Simulation summary

crystal & space group & case & method & remark & oxygen adsorption energy ΔE$_{ads}$ per adatom (referenced to ½ O$_{2}$, negative if favorable, without zero-point correction) [eV] \\
\hline
scandium trialuminide & Pm$\bar{3}$m, no. 221 & free-standing 0.71 nm thick (111) film, slab of 3 atomic layers, ordered O adlayer (3.5 atoms/nm²) on the top surface & PBEsol on rescaled r²SCAN geometries & not checked against measurements & -4.66 \\